Simulation summary

r2SCAN+rVV10 on rev-vdW-DF2 geometries gives an ordered monolayer of the amine C6H7N (R-NH2 → RNH2*, R = phenyl) on unmodified copper (111) (5.21 × 10¹⁴ molecules/cm², 2 per cell) (remark: this kind of calculation missed its lab check; such changes were mostly too negative; not every molecule is bonded to the surface) a change in work function after coating (Δφ) of -1.11 eV.
BEEF-vdW on rev-vdW-DF2 geometries predicts that an ordered monolayer of the thiol C12H23F3S (R-SH → RS* + H*, R = 12,12,12-trifluorododecyl, H* on a surface anion) on clean (101) facet of anatase-phase TiO₂ (3.88 × 10¹⁴ molecules/cm², 3 per cell) (remark: this kind of calculation missed its lab check; such changes were mostly too negative; protons moved, so the layer isn't quite the equation's product) has a ΔWF upon coating (vacuum-level offset, band bending not included) of 0.32 eV.
r2SCAN+rVV10 on rev-vdW-DF2 geometries gives an ordered monolayer of the alkyne C6H10 (R-C≡CH → RCC* + ½ H2, R = butyl) on unmodified tungsten (110) (3.54 × 10¹⁴ molecules/cm², 1 per cell) (remark: this kind of calculation missed its lab check; such changes were mostly too negative) a change in work function after coating (Δφ) of -1.22 eV.
BEEF-vdW on rev-vdW-DF2 geometries predicts that an ordered monolayer of the carboxylic acid C12H24O3 (R-COOH → RCOO* + H*, R = 11-hydroxyundecyl, H* on a surface anion) on clean α-Al₂O₃(0001) surface (5.11 × 10¹⁴ molecules/cm², 1 per cell) (remark: this kind of calculation missed its lab check; such changes were mostly too negative) has a ΔWF upon coating (vacuum-level offset, band bending not included) of -1.06 eV.
rev-vdW-DF2 gives an ordered monolayer of the carboxylic acid C7H6O2 (R-COOH → RCOO* + ½ H2, R = phenyl) on bare Mo(110) (4.09 molecules per nm², 2 per cell) (remark: this kind of calculation missed its lab check; such changes were mostly too negative; a carboxylate has bent over, and binds through its carbon too) a change in work function after coating (Δφ) of -0.91 eV.
r2SCAN+rVV10 on rev-vdW-DF2 geometries gives an ordered monolayer of the amine C8H19N (R-NH2 → RNH2*, R = octyl) on clean monoclinic HfO₂(001) (3.79 × 10¹⁴ molecules/cm², 1 per cell) (remark: this kind of calculation missed its lab check; such changes were mostly too negative) a ΔWF upon coating (vacuum-level offset, band bending not included) of -2.53 eV.